Simulation summary

optB88-vdW//rev-vdW-DF2 predicts that the reaction ZrCl4(g) + 13/6 [AlCl3]2(g) + 13/2 H2(g) → ZrAl3(s) + 4/3 AlCl3(g) + 13 HCl(g) (remark: this method missed its lab check, putting depositions too far uphill) has an electronic reaction energy of 16.46 eV, a reaction free energy with each gas at 1 bar (200 °C) of 13.13 eV, a reaction free energy with each gas at 1 bar (300 °C) of 12.45 eV and a reaction free energy with each gas at 1 bar (400 °C) of 11.78 eV. HSE06 on r²SCAN+rVV10 geometries predicts that Ti-for-Al substitution at the (101̄0) 180° domain wall of wurtzite-structure AlN (the zigzag inversion boundary IDB*, charge +1, one defect per 185 Å² of wall) (remark: not checked against measurements; uncorrected for its images' field, which can attract the wall) has a binding energy to the wall (positive if they attract) of 0.070 eV and a size of its energy difference between the two domains of 0.000 eV. ωB97M-V//ωB97X-D3(BJ) predicts that gaseous MnCp(CO)2(PF3) (name: dicarbonyl(cyclopentadienyl)(trifluorophosphine)manganese) has a change in the cation's energy on relaxing from the neutral's geometry of -0.51 eV. HISS gives phosphorus substituting for silicon with added hydrogen close to the interface between SiO₂ and Si(001) (2.7 Å into the Si from interface 1) (remark: one site in one model; one charge is only metastable; includes a wider rearrangement of the stack; its depth differs with its charge; the same calculation in HSE06 missed its lab check) a transition level above valence band of Si (+2/0) of -0.52 eV and a transition level above valence band of Si (+1/0) of -1.47 eV. PBEsol gives the band of the bend of SiH bonded to three Si (8 modes per cell) at the reacting site after the step BCl3(g) → BCl2* + Cl* (at two bonded surface atoms (bare Si and bare Si)) on (110)-oriented silicon with hydrogen surface termination outside the reaction site (1.3 nm² cell) (remark: not checked against measurements; the product may have lower forms) an infrared intensity (per cell, field normal to the surface) of 3.9 km/mol. r²SCAN+rVV10 predicts that one N2 molecule in SnO₂ glass (at one cell's lowest site, centred 2.63 Å from the nearest atom of the undisturbed glass, closest contact N to O 2.61 Å, at rest) (remark: a learned potential made the glass; for the intact gas, which may also react with the glass) has a harmonic wavenumber of the guest with the glass held still (highest mode) of 2480 cm-1, a harmonic wavenumber of the guest with the glass held still (2nd highest mode) of 210 cm-1, a harmonic wavenumber of the guest with the glass held still (3rd highest mode) of 210 cm-1, a harmonic wavenumber of the guest with the glass held still (4th highest mode) of 130 cm-1, a harmonic wavenumber of the guest with the glass held still (5th highest mode) of 130 cm-1 and a harmonic wavenumber of the guest with the glass held still (6th highest mode) of 70 cm-1. r²SCAN on HSE06 geometries predicts that Zn replacing La (Zn_La) in A-lanthanum oxide (charge -2, spin 1/2, about Cs symmetry, nucleus: O with 5 La at 2.38 to 2.90 Å, 3.13 Å from the atom with the most spin, mean of 3 alike) (remark: this charge is never the stable one; in a test radical the isotropic part was over 25% off the all-electron value) has an isotropic ¹⁷O hyperfine coupling a of -23.2 MHz and an axial ¹⁷O hyperfine coupling b (A∥ = a + 2b) of -4.09 MHz. r2SCAN predicts that strontium-doped Hf₀.₅Zr₀.₅O₂ in the polar Pca2_1 phase, Sr on 3.12% of cation sites with compensating V_O on 1.56% of O sites (clamped to the polar phase's (001) plane at 0% biaxial strain, in its own lowest orientation, one quasi-random Zr16Hf15SrO63 cell) (remark: not checked against measurements) has a shortest edge of the pseudocubic cell of 5.057 Å, a middle edge of the pseudocubic cell of 5.102 Å and a longest edge of the pseudocubic cell of 5.278 Å. HSE06 on r²SCAN geometries predicts that an In atom (bonded to 6 O; 3.69 Å from the defect) at interstitial H (charge -1; as H on metal; nearest metals Ga at 1.5 Å, In at 2.2 Å, Ga at 2.7 Å, Ga at 3.1 Å and Ga at 3.2 Å) in amorphous In-Ga oxide (In:Ga = 1:5) (remark: such values missed their lab check, which had only other elements; a learned potential made the glass; usually not the lowest form at this charge) has a quadrupole coupling C_Q of ¹¹⁵In of 246 MHz. harmonic transition-state theory on optB88-vdW//rev-vdW-DF2 gives the reaction Rh(cod)(Cp)* → Rh(cyclo[CCH₂CH₂CHCHCH₂CH₂CH])(Cp)* + H* on Rh(100) (cod: 1,5-cyclooctadiene) (remark: the same calculation in rev-vdW-DF2 missed its lab check on barriers; only an estimate, as no saddle converged) a log10 of the forward rate constant in s⁻¹ (200 °C) of 7.7, a log10 of the forward rate constant in s⁻¹ (300 °C) of 8.5, a log10 of the forward rate constant in s⁻¹ (400 °C) of 9.0 and a log10 of the reaction probability per collision from the gas (300 °C) of 0.0. harmonic transition-state theory on RPBE//rev-vdW-DF2 gives COOH* dissociation into CO* and OH* on the Si/Ti-terminated Ti₅Si₃(0001) surface (remark: the program warned about an electronic state) a log10 of the forward rate constant in s⁻¹ (200 °C) of 12.8, a log10 of the forward rate constant in s⁻¹ (300 °C) of 12.8, a log10 of the forward rate constant in s⁻¹ (400 °C) of 12.8 and a log10 of the backward rate constant in s⁻¹ (300 °C, per site at unit coverages) of -5.2. rev-vdW-DF2//r²SCAN+rVV10 gives the etch step (*N)2Si(OH)2 + H2O(g) + H2O(g) → (*N)Si(OH)3 + *NH + H2O(g) (H2O breaking the Si-N back bond, with a second H2O as the proton's relay; once the site has reacted with 1 H2O; the site also has a dative bond to *NH2) on (0001) surface of β-Si₃N₄ terminated by NH₂ (6.0 nm⁻²) and NH (6.0 nm⁻²) (1.50 nm² cell) (remark: not checked against measurements; other bonds change too) a reaction energy (from the separated reactants to the separated products, at the best site found) of -1.49 eV.